First-principles data

r²SCAN predicts that CeMnGe (space group P4/nmm) has a principal component of the electric field gradient at the manganese site of -0.42 ×10²¹ V/m², a ηQ(Mn) of 0.63, a Mn quadrupolar coupling magnitude of 3.38 MHz, a highest Mn NQR frequency of 0.952 MHz, a principal component of the electric field gradient at the germanium site of 2.76 ×10²¹ V/m² and a ηQ(Ge) of 0.00.

r2SCAN+rVV10 predicts that Y2CeRb2S6 (space group C2/m) has a principal component of the electric field gradient at the rubidium site of -5.41 ×10²¹ V/m², a ηQ(Rb) of 0.04, a Rb quadrupolar coupling magnitude of 17.5 MHz, a highest Rb NQR frequency of 8.74 MHz, a principal component of the electric field gradient at the cerium site of 7.19 ×10²¹ V/m² and a ηQ(Ce) of 0.07.